Task: estimate the binary-encounter-Bethe (BEB) theory on Hartree-Fock orbitals with an ωB97M-V threshold result for gaseous Mo(C2H4)(CO)2 (name: dicarbonyl(ethylene)molybdenum) (remark: not checked against measurements; Hartree-Fock's electronic state may differ from DFT's).
Answer: total EI cross section (50 eV) 15.9 Å², total EI cross section (70 eV) 16.9 Å², total EI cross section (100 eV) 16.6 Å², total EI cross section (200 eV) 13.5 Å², total EI cross section (500 eV) 8.06 Å² and total EI cross section (1000 eV) 4.93 Å²

Task: estimate the DFT-r2SCAN result for one excess Ag atom in hydrogenated a-Si with 10% H (mean of per-cell minimum-energy sites) (remark: not checked against measurements; a learned potential made the glass).
Answer: trap level E_t − E_v (−/+) 0.60 eV

Task: estimate the transition-state theory on optB88-vdW//r2SCAN+rVV10 result for the reaction Hf(NMe2)4 → Hf(NMe2)3* + NMe2* (Hf(NMe2)4 = tetrakis(dimethylamido)hafnium) at a full inhibitor layer of 3-hexyne (bound by hexyne → C6H9* + ½ H2; 2.7 per nm²) on bare Cu(111) (1.48 nm² cell, gas at 10 Pa) (remark: not checked against measurements; an unconfirmed saddle; with estimated vibrations).
Answer: common logarithm of the forward reaction rate coefficient (per second, from the adsorbed state) at 250 °C -10.7

Q: What does DFT-r2SCAN give for a Ga atom (bonded to 4 O; 3.79 Å from the defect) at an O vacancy (charge +2; the missing O was bonded to 3 Ga; nearest metals Ga at 2.0 Å, Ga at 2.1 Å, Ga at 2.2 Å, Ga at 2.9 Å and Ga at 3.5 Å) in In-Ga-Zn oxide (amorphous, 1:4:1 metal atomic ratio) (remark: such values missed their lab check; a learned potential made the glass; includes a lasting rearrangement of the glass; the sign means little, as η is near 1)?
A: The C_Q(⁷¹Ga) is 14.2 MHz and the η (EFG) is 1.

Task: estimate the B2GP-PLYP-D3(BJ)//ωB97X-D3(BJ) result for the gas-phase dissociative electron attachment e⁻ + GeCl3(NHtBu) → GeCl2(NHtBu) + Cl⁻ (remark: not checked against measurements).
Answer: reaction threshold energy from thermochemistry at 0 K 0.32 eV

Q: What does RPBE on r2SCAN+rVV10 geometries give for one Cu atom on free-standing monolayer h-BN with a single B vacancy, at 2% biaxial tension (remark: the same calculation in r2SCAN+rVV10 missed its lab check)?
A: The E_bind at the most favourable binding site, free-atom reference, positive when bound is 5.46 eV, the energy at the top of the pass-through barrier, relative to the atom far from the sheet is -4.70 eV, the energy at the global minimum site vs. adatom on the pristine sheet is -5.55 eV and the transition-state energy for passing through the sheet, relative to an adatom on the pristine sheet is -4.79 eV.

Task: estimate the a mean-field microkinetic model on r2SCAN+rVV10//rev-vdW-DF2 (worse than guessing on published processes) result for rhodium thermal ALD on the Rh(111) surface by alternating Rh(acac)(CO)2 and CH3OH pulses (doses: 10 Pa for 2 s then 100 Pa for 10 s, with 5 s purges, acac: acetylacetonate) (remark: this model missed its lab check; the model has no sink for the precursor's carbon, so any that stays limits growth; saturation is unsure, as dense layers rebuild the surface; the slab's lower magnetic state isn't used; unlimited, CVD-like growth from an endless supply of gas, with solid C favoured).
Answer: net Rh GPC at 300 °C 0.44 atoms/nm² and net Rh GPC at 400 °C 14 atoms/nm²

Q: What does ωB97M-V//r2SCAN+rVV10 give for the reaction HfBr3* + F* + SiBr4(g) → HfBr4* + SiFBr3(g) at a top Hf atom (originally bonded to 5 F and 1 O) on a-HfO2 surface, F surface density 6.7 nm⁻² (1.19 nm² surface cell) (remark: not checked against measurements; a state may be metastable; one patch of a glass that a learned potential made; the surface is metastable, as it has a lower form)?
A: The ligand uptake energy (negative = exothermic) is -0.33 eV.

Q: What does DFT (LDA) give for an AP-stacked WSe2/MoSe2 vdW heterobilayer (bottom → top, AbA BaB) (sites lettered from the bottom, anions in capitals, strained to a common lattice, doped by two symmetric gates, carriers at 300 K, atoms held fixed, steps are vacuum above minus below, each extrapolated to the plane midway between the outermost atoms) (remark: the same calculation in r2SCAN+rVV10 missed its lab check)?
A: The potential step ΔV at 3×10¹³ cm⁻² electron doping is -105.2 mV.

Q: What does HSE06 ΔSCF on r2SCAN+rVV10 geometries give for a surface Ga atom (bonded to 3 O, and to O of the adsorbate; 1.1 Å below the adsorbate-free surface's top heavy atom) beside the adsorbed product of the step O-GaEt2* + H2O → O-GaEt(OH)* + C2H6 (earlier: GaEt3 binds at O-H and loses Et as C2H6) on amorphous InGaZnO4 with a surface OH density of 6.9 nm⁻² (coverage 0.86 × 10¹⁴ cm⁻²) (remark: its lab check passed, but had no case like this; one small patch, and a learned potential made the glass; the surface is metastable, as it has a lower form; its calibration, in a metal, may not carry over; the product may have lower forms)?
A: The binding energy E_b of the gallium 2p3/2 level with respect to the vacuum level of the surface without adsorbates (calibrated to one measured line) is 1122.69 eV.

Task: estimate the HSE06 ΔSCF on r2SCAN+rVV10 geometries result for a surface Si atom (bonded to 3 Ge, and to S of the adsorbate; 0.5 Å below the adsorbate-free surface's top heavy atom) beside reacted H2S (split into SH (on Si) and H (on Ge)) on bare Si0.5Ge0.5(100), with buckled dimers (p(2×2)) (coverage 0.82 per nm²) (remark: its lab check passed, but had no case like this; one random arrangement of the alloy; other products may be lower).
Answer: binding energy E_b of the silicon 2p3/2 level with respect to the vacuum level of the surface without adsorbates (calibrated to one measured line) 104.69 eV and Si 2p3/2 chemical shift referenced to the substrate's own Si 2p3/2 line 0.47 eV

Task: estimate the HISS result for interstitial vanadium in Si (total spin moment of 3 μB in the +2 charge state and 4 μB in the +1 charge state) (remark: this level is far from its measurements).
Answer: generalized coordinate change ΔQ, charge states +2/+1 0.37 amu^½ Å and largest shift in atomic position between the relaxed +2 and +1 charge states 0.02 Å

Q: What does r2SCAN+rVV10 give for the reaction NH2(g) + H* → NH3(g) (abstraction by a radical) at a surface Si atom on 4H-SiC(0001) with hydrogen surface termination (0.98 nm² supercell)?
A: The change in zero-point energy from the adsorbed initial state to the transition state is 0.00 eV, the ZPE correction to the TS energy (relative to separated reactants) is 0.04 eV, the zero-point energy correction to the adsorption energy before reaction is 0.04 eV and the ZPE contribution to ΔE_rxn (separated products relative to separated reactants) is 0.17 eV.

Q: What does binary-encounter-Bethe (BEB) theory on Hartree-Fock orbitals with an ωB97M-V threshold give for gaseous LaHEt2 (name: diethylhydridolanthanum) (remark: not checked against measurements; Hartree-Fock's electronic state may differ from DFT's)?
A: The Maxwellian-averaged ionization rate coefficient at an electron temperature of 2 eV is 1.4e-15 m³/s, the Maxwellian-averaged ionization rate coefficient at an electron temperature of 3 eV is 7.9e-15 m³/s, the Maxwellian-averaged ionization rate coefficient at an electron temperature of 5 eV is 3.7e-14 m³/s and the Maxwellian-averaged ionization rate coefficient at an electron temperature of 10 eV is 1.5e-13 m³/s.

Q: What does DFT-HSE06 give for the F–H complex (F_{O}–H_{i}) in theta-Al2O3 (global-minimum configuration found for each charge state) (remark: not checked against measurements)?
A: The algebraically smallest eigenvalue of P_ij, the elastic dipole tensor, in the -2 charge state with E_F at the valence-band edge (positive if the crystal expands) is 6.4 eV, the second-largest principal value of the elastic dipole tensor P_ij at q = -2 with the Fermi level at the valence band edge (positive sign for expansion) is 12.0 eV and the most positive principal value of the elastic dipole tensor for charge state -2, Fermi level pinned at the VBM (positive for an expansive defect) is 22.9 eV.

Q: What does B3LYP-D4/C-PCM give for the second transition state in the aqueous cleavage of the Ti-N bond of Ti(OOH)(OH)2-NHTi(OH)3 (a cluster model of titanium nitride in peroxide) by HF (3 further explicit waters, etchant at 1 mol/L, a path on which the metal first binds the new group; at this point: Ti-N breaks)?
A: The Ti-N bond distance (bond to the leaving group) is 3.103 Å and the imaginary frequency magnitude is 75 cm⁻¹.

Q: What does PBE0-D3(BJ)//ωB97X-D3(BJ) give for the gas-phase dissociative electron attachment e⁻ + Si(OH) → Si + OH⁻ (remark: not checked against measurements)?
A: The reaction threshold energy from thermochemistry at 0 K is 3.37 eV.

Task: estimate the RPBE//rev-vdW-DF2 result for the surface reaction SiHCl3(ads) → SiCl3(ads) + H(ads) on Ni/Si-terminated NiSi(111) with 2.6 Si adatoms per nm² (surface cell area 1.16 nm²) (remark: the reactant is unbound in this method, so this means little).
Answer: activation barrier relative to the adsorbed reactant 0.74 eV

Task: estimate the r2SCAN+rVV10 result for the removal of one surface atom as AuBr(g) on Br adsorbed on clean Au(100), coverage 0.7 nm⁻² (1.34 nm² surface cell) (remark: not checked against measurements; an upper bound).
Answer: removal energy of the most easily removed site found, with surface species providing any ligands 4.02 eV

Task: estimate the ωB97M-V//ωB97X-D3(BJ) result for the addition reaction Nb((CH3)3CN)(N(CH3)2)3(g) + SiH4(g) → Nb((CH3)3CNH)(N(CH3)2)3(SiH3)(g).
Answer: Eckart tunnelling factor κ at 100 °C for the highest TS 5.9, Eckart tunnelling factor κ at 200 °C for the highest TS 2.7, Eckart tunnelling factor κ at 300 °C for the highest TS 1.9 and Eckart tunnelling factor κ at 400 °C for the highest TS 1.6

Task: estimate the binary-encounter-Bethe (BEB) theory on Hartree-Fock orbitals with an ωB97M-V threshold result for gaseous BH(OMe)2 (name: dimethoxyborane) (remark: not checked against measurements).
Answer: maximum total electron ionization cross section σ_max 10.2 Å² and electron energy at the ionization cross section maximum 86 eV

Q: What does harmonic transition-state theory on r2SCAN+rVV10//rev-vdW-DF2 give for the dissociation of Ti(CH3C(CH2)CH3)I3* into TiI3* and CH3C(CH2)CH3* on Al-terminated γ-TiAl(110) (remark: the same calculation in rev-vdW-DF2 missed its lab check on barriers; the energy of spin polarization is rev-vdW-DF2's; only an estimate, as no saddle converged; the slab's lower magnetic state isn't used)?
A: The log10 of the forward rate constant in s⁻¹ at 200 °C is 10.9, the log10 of the forward rate constant in s⁻¹ at 300 °C is 11.5, the log10 of the forward rate constant in s⁻¹ at 400 °C is 12.0 and the log10 of the site-normalized backward rate constant in s⁻¹ at unit coverages, 300 °C is 6.8.

Task: estimate the ωB97X-D3(BJ) result for gaseous RuO2I⁻ (singlet, anion of: iododioxoruthenium).
Answer: vibrational zero-point energy 0.175 eV

Q: What does TASK give for an O vacancy near the interface of SiO2 on Si(001) under 1.5% biaxial compression (0.3 Å into Si from interface 1, 2-fold Si-coordinated site) (remark: one site in one model; shallow levels aren't counted)?
A: The defect charge stable across the Si bandgap is 0.00 e.